1. methylated amorphous SiO2 (a model of SiOCH), with 2.8 Si-CH3 and 1.4 OH per nm², triethylaluminium adsorbed, 1.45 nm² cell, gas at 10 Pa: transition-state theory on rev-vdW-DF2//r2SCAN+rVV10 (remark: not checked against measurements; one patch of a glass that a learned potential made; the slab may have a lower form) log10 θ_mol,eq (fractional, non-reactive) at 250 °C -6.6
2. W(110) (clean surface), MoCl5 adsorbed on a full inhibitor layer of isopropanol (bound by iPrOH → C3H7O* + ½ H2; 4.0 per nm²), supercell area 1.48 nm², p_gas = 10 Pa: transition-state theory on r2SCAN+rVV10 (remark: not checked against measurements; the inhibitors move aside, over an unknown barrier; with estimated vibrations) log10 θ_mol,eq (fractional, non-reactive) at 400 °C 0.0
3. Ru(0001) (clean surface), pinacolborane adsorbed, supercell area 1.01 nm², p_gas = 10 Pa: transition-state theory on rev-vdW-DF2//r2SCAN+rVV10 (remark: this method missed its lab check on desorption) log10 θ_mol,eq (fractional, non-reactive) at 250 °C -7.6
4. amorphous Si3N4 with 4.3×10¹⁴ cm⁻² NH2 and 4.3×10¹⁴ cm⁻² NH, HfCl4 adsorbed on a full inhibitor layer of benzenethiol (bound by PhSH + NH2* → C6H5S* + NH3; 3.4 per nm²), supercell area 1.16 nm², p_gas = 10 Pa: transition-state theory on optB88-vdW//r2SCAN+rVV10 (remark: not checked against measurements; one patch of a glass that a learned potential made; the slab has a lower form; with estimated vibrations) log10 θ_mol,eq (fractional, non-reactive) at 250 °C -7.8
5. a-Al2O3 with a surface OH coverage of 7.2 per nm², isopropoxodimethylaluminium adsorbed on a full inhibitor layer of bis(dimethylamino)dimethylsilane (bound by SiMe2(NMe2)2 + H* → SiC4H12N* + C2H7N; 1.8 per nm²), less one molecule per cell,, supercell area 1.11 nm², p_gas = 10 Pa: transition-state theory on optB88-vdW//r2SCAN+rVV10 (remark: not checked against measurements; one patch of a glass that a learned potential made; the slab has a lower form; with estimated vibrations) log10 θ_mol,eq (fractional, non-reactive) at 250 °C 0.0
6. TiN(100) (clean surface), WCl5 adsorbed on a full inhibitor layer of butanethiol (bound by BuSH → C4H9S* + ½ H2; 5.6 per nm²), less one molecule per cell,, supercell area 1.78 nm², p_gas = 10 Pa: transition-state theory on rev-vdW-DF2//r2SCAN+rVV10 (remark: not checked against measurements; its electronic state is in doubt; the reference layer relaxed to a lower form; with estimated vibrations) log10 θ_mol,eq (fractional, non-reactive) at 400 °C -8.8